At the scalar-relativistic r²SCAN level, a pair of neutral N and Se atoms in vacuum (lowest-energy electronic solution found, classical scattering integral over the repulsive part of the pair potential, energy as E_CM) (remark: not checked against measurements) shows a σ_m at 100 eV of 2.46 Å², a σ_m at 300 eV of 1.41 Å², a σ_m at 1000 eV of 0.648 Å² and a σ_m at 3000 eV of 0.284 Å².

At the scalar-relativistic LDA level, a pair of neutral Ne and Ca atoms in vacuum (lowest-energy electronic solution found, classical scattering integral over the repulsive part of the pair potential, energy as E_CM) (remark: not checked against measurements) shows a σ_m at 100 eV of 2.57 Å², a σ_m at 300 eV of 1.37 Å², a σ_m at 1000 eV of 0.648 Å² and a σ_m at 3000 eV of 0.263 Å².

According to scalar-relativistic LDA, a pair of neutral Fe and Sn atoms in vacuum (lowest-energy electronic solution found, classical scattering integral over the repulsive part of the pair potential, energy as E_CM) (remark: not checked against measurements) has a σ_m at 100 eV of 4.33 Å², a σ_m at 300 eV of 2.73 Å², a σ_m at 1000 eV of 1.45 Å² and a σ_m at 3000 eV of 0.776 Å².

According to scalar-relativistic MP2, a pair of neutral Sr and Hf atoms in vacuum (lowest-energy electronic solution found, classical scattering integral over the repulsive part of the pair potential, energy as E_CM) (remark: not checked against measurements) has a σ_m at 100 eV of 5.06 Å², a σ_m at 300 eV of 3.21 Å², a σ_m at 1000 eV of 1.81 Å² and a σ_m at 3000 eV of 1.01 Å².

According to scalar-relativistic LDA, a pair of neutral Cd and La atoms in vacuum (lowest-energy electronic solution found, classical scattering integral over the repulsive part of the pair potential, energy as E_CM) (remark: not checked against measurements) has a σ_m at 100 eV of 5.52 Å², a σ_m at 300 eV of 3.54 Å², a σ_m at 1000 eV of 2.04 Å² and a σ_m at 3000 eV of 1.11 Å².

According to scalar-relativistic r²SCAN, a pair of neutral C and Mn atoms in vacuum (lowest-energy electronic solution found, classical scattering integral over the repulsive part of the pair potential, energy as E_CM) (remark: not checked against measurements) has a σ_m at 100 eV of 1.81 Å², a σ_m at 300 eV of 1.06 Å², a σ_m at 1000 eV of 0.486 Å² and a σ_m at 3000 eV of 0.197 Å².

At the scalar-relativistic MP2 level, a pair of neutral Na and Ni atoms in vacuum (lowest-energy electronic solution found, classical scattering integral over the repulsive part of the pair potential, energy as E_CM) (remark: not checked against measurements; less sure, as one determinant describes the pair poorly) shows a σ_m at 100 eV of 2.67 Å², a σ_m at 300 eV of 1.55 Å², a σ_m at 1000 eV of 0.729 Å² and a σ_m at 3000 eV of 0.338 Å².

At the scalar-relativistic LDA level, a pair of neutral S and Ir atoms in vacuum (lowest-energy electronic solution found, classical scattering integral over the repulsive part of the pair potential, energy as E_CM) (remark: not checked against measurements) shows a σ_m at 100 eV of 3.88 Å², a σ_m at 300 eV of 2.52 Å², a σ_m at 1000 eV of 1.37 Å² and a σ_m at 3000 eV of 0.702 Å².

At the scalar-relativistic ωB97M-V level, a pair of neutral C and V atoms in vacuum (lowest-energy electronic solution found, classical scattering integral over the repulsive part of the pair potential, energy as E_CM) (remark: not checked against measurements) shows a σ_m at 100 eV of 1.85 Å², a σ_m at 300 eV of 1.08 Å², a σ_m at 1000 eV of 0.479 Å² and a σ_m at 3000 eV of 0.191 Å².

At the scalar-relativistic PBE0 level, a pair of neutral C and Se atoms in vacuum (lowest-energy electronic solution found, classical scattering integral over the repulsive part of the pair potential, energy as E_CM) (remark: not checked against measurements) shows a σ_m at 100 eV of 2.36 Å², a σ_m at 300 eV of 1.31 Å², a σ_m at 1000 eV of 0.593 Å² and a σ_m at 3000 eV of 0.250 Å².

At the scalar-relativistic MP2 level, a pair of neutral Mg and Nb atoms in vacuum (lowest-energy electronic solution found, classical scattering integral over the repulsive part of the pair potential, energy as E_CM) (remark: not checked against measurements; less sure, as one determinant describes the pair poorly) shows a σ_m at 300 eV of 2.06 Å², a σ_m at 1000 eV of 0.997 Å² and a σ_m at 3000 eV of 0.468 Å².

At the scalar-relativistic Hartree-Fock level, a pair of neutral Li and Ta atoms in vacuum (lowest-energy electronic solution found, classical scattering integral over the repulsive part of the pair potential, energy as E_CM) (remark: not checked against measurements) shows a σ_m at 100 eV of 2.16 Å², a σ_m at 300 eV of 1.14 Å², a σ_m at 1000 eV of 0.512 Å² and a σ_m at 3000 eV of 0.216 Å².

According to scalar-relativistic ωB97M-V, a pair of neutral Ca and La atoms in vacuum (lowest-energy electronic solution found, classical scattering integral over the repulsive part of the pair potential, energy as E_CM) (remark: not checked against measurements) has a σ_m at 100 eV of 4.88 Å², a σ_m at 300 eV of 2.90 Å², a σ_m at 1000 eV of 1.46 Å² and a σ_m at 3000 eV of 0.740 Å².

At the scalar-relativistic CCSD(T) level, a pair of neutral Ti and La atoms in vacuum (lowest-energy electronic solution found, classical scattering integral over the repulsive part of the pair potential, energy as E_CM) (remark: not checked against measurements; less sure, as one determinant describes the pair poorly) shows a σ_m at 100 eV of 4.56 Å², a σ_m at 300 eV of 2.82 Å², a σ_m at 1000 eV of 1.47 Å² and a σ_m at 3000 eV of 0.765 Å².

According to scalar-relativistic ωB97M-V, an isolated pair of neutral Li and Re atoms (lowest electronic state found, classical scattering by the repulsive part of the potential, by centre-of-mass energy) (remark: not checked against measurements) has a σ_m at 100 eV of 2.09 Å², a σ_m at 300 eV of 1.14 Å², a σ_m at 1000 eV of 0.520 Å² and a σ_m at 3000 eV of 0.220 Å².

According to scalar-relativistic ωB97M-V, a pair of neutral B and Rh atoms in vacuum (lowest-energy electronic solution found, classical scattering integral over the repulsive part of the pair potential, energy as E_CM) (remark: not checked against measurements) has a σ_m at 100 eV of 2.25 Å², a σ_m at 300 eV of 1.34 Å², a σ_m at 1000 eV of 0.620 Å² and a σ_m at 3000 eV of 0.269 Å².

According to scalar-relativistic r²SCAN, a pair of neutral C and Pb atoms in vacuum (lowest-energy electronic solution found, classical scattering integral over the repulsive part of the pair potential, energy as E_CM) (remark: not checked against measurements) has a σ_m at 100 eV of 2.98 Å², a σ_m at 300 eV of 1.76 Å², a σ_m at 1000 eV of 0.883 Å² and a σ_m at 3000 eV of 0.409 Å².

At the scalar-relativistic Hartree-Fock level, a pair of neutral S and Cr atoms in vacuum (lowest-energy electronic solution found, classical scattering integral over the repulsive part of the pair potential, energy as E_CM) (remark: not checked against measurements) shows a σ_m at 100 eV of 3.16 Å², a σ_m at 300 eV of 1.86 Å², a σ_m at 1000 eV of 0.900 Å² and a σ_m at 3000 eV of 0.406 Å².

At the scalar-relativistic ωB97M-V level, a pair of neutral B and Ni atoms in vacuum (lowest-energy electronic solution found, classical scattering integral over the repulsive part of the pair potential, energy as E_CM) (remark: not checked against measurements) shows a σ_m at 100 eV of 1.71 Å², a σ_m at 300 eV of 0.995 Å², a σ_m at 1000 eV of 0.445 Å² and a σ_m at 3000 eV of 0.180 Å².

According to scalar-relativistic CCSD(T), a pair of neutral Al and In atoms in vacuum (lowest-energy electronic solution found, classical scattering integral over the repulsive part of the pair potential, energy as E_CM) (remark: not checked against measurements) has a σ_m at 100 eV of 3.78 Å², a σ_m at 300 eV of 2.31 Å², a σ_m at 1000 eV of 1.15 Å² and a σ_m at 3000 eV of 0.550 Å².

According to scalar-relativistic Hartree-Fock, an isolated pair of neutral He and Ni atoms (lowest electronic state found, classical scattering by the repulsive part of the potential, by centre-of-mass energy) (remark: not checked against measurements) has a σ_m at 100 eV of 1.15 Å², a σ_m at 300 eV of 0.549 Å², a σ_m at 1000 eV of 0.222 Å² and a σ_m at 3000 eV of 0.0793 Å².

According to scalar-relativistic MP2, an isolated pair of neutral Na and Ca atoms (lowest electronic state found, classical scattering by the repulsive part of the potential, by centre-of-mass energy) (remark: not checked against measurements) has a σ_m at 100 eV of 2.98 Å², a σ_m at 300 eV of 1.50 Å², a σ_m at 1000 eV of 0.689 Å² and a σ_m at 3000 eV of 0.285 Å².

At the scalar-relativistic CCSD(T) level, a pair of neutral S and Ni atoms in vacuum (lowest-energy electronic solution found, classical scattering integral over the repulsive part of the pair potential, energy as E_CM) (remark: not checked against measurements; less sure, as one determinant describes the pair poorly) shows a σ_m at 300 eV of 1.75 Å², a σ_m at 1000 eV of 0.921 Å² and a σ_m at 3000 eV of 0.434 Å².

According to scalar-relativistic ωB97M-V, an isolated pair of neutral Na and Os atoms (lowest electronic state found, classical scattering by the repulsive part of the potential, by centre-of-mass energy) (remark: not checked against measurements) has a σ_m at 100 eV of 3.63 Å², a σ_m at 300 eV of 2.17 Å², a σ_m at 1000 eV of 1.12 Å² and a σ_m at 3000 eV of 0.560 Å².

At the scalar-relativistic PBE0 level, a pair of neutral Ca and Sc atoms in vacuum (lowest-energy electronic solution found, classical scattering integral over the repulsive part of the pair potential, energy as E_CM) (remark: not checked against measurements) shows a σ_m at 100 eV of 3.49 Å², a σ_m at 300 eV of 1.97 Å², a σ_m at 1000 eV of 0.963 Å² and a σ_m at 3000 eV of 0.436 Å².

According to scalar-relativistic CCSD(T), a pair of neutral Mg and Ga atoms in vacuum (lowest-energy electronic solution found, classical scattering integral over the repulsive part of the pair potential, energy as E_CM) (remark: not checked against measurements) has a σ_m at 100 eV of 2.94 Å², a σ_m at 300 eV of 1.74 Å², a σ_m at 1000 eV of 0.843 Å² and a σ_m at 3000 eV of 0.386 Å².

At the scalar-relativistic PBE0 level, a pair of neutral Be and In atoms in vacuum (lowest-energy electronic solution found, classical scattering integral over the repulsive part of the pair potential, energy as E_CM) (remark: not checked against measurements) shows a σ_m at 100 eV of 2.42 Å², a σ_m at 300 eV of 1.33 Å², a σ_m at 1000 eV of 0.579 Å² and a σ_m at 3000 eV of 0.241 Å².

According to scalar-relativistic MP2, a single gas-phase pair of neutral Hg atoms (lowest-energy electronic solution found, classical scattering integral over the repulsive part of the pair potential, energy as E_CM) (remark: not checked against measurements) has a σ_m at 100 eV of 6.30 Å² and a σ_m at 300 eV of 4.15 Å².

At the scalar-relativistic Hartree-Fock level, a pair of neutral Pd and Os atoms in vacuum (lowest-energy electronic solution found, classical scattering integral over the repulsive part of the pair potential, energy as E_CM) (remark: not checked against measurements) shows a σ_m at 100 eV of 5.04 Å², a σ_m at 300 eV of 3.35 Å², a σ_m at 1000 eV of 2.01 Å² and a σ_m at 3000 eV of 1.14 Å².

At the scalar-relativistic MP2 level, an isolated pair of neutral Ar and Kr atoms (lowest electronic state found, classical scattering by the repulsive part of the potential, by centre-of-mass energy) (remark: the same calculation in r2SCAN missed its lab check on noble gases' repulsion below 80 eV) shows a σ_m at 100 eV of 4.45 Å², a σ_m at 300 eV of 2.50 Å² and a σ_m at 1000 eV of 1.17 Å².

According to scalar-relativistic Hartree-Fock, a pair of neutral H and F atoms in vacuum (lowest-energy electronic solution found, classical scattering integral over the repulsive part of the pair potential, energy as E_CM) (remark: not checked against measurements) has a σ_m at 100 eV of 0.367 Å², a σ_m at 300 eV of 0.157 Å² and a σ_m at 1000 eV of 0.0425 Å².

According to scalar-relativistic LDA, a pair of neutral Li and F atoms in vacuum (lowest-energy electronic solution found, classical scattering integral over the repulsive part of the pair potential, energy as E_CM) (remark: not checked against measurements) has a σ_m at 100 eV of 0.932 Å², a σ_m at 300 eV of 0.388 Å², a σ_m at 1000 eV of 0.134 Å² and a σ_m at 3000 eV of 0.0402 Å².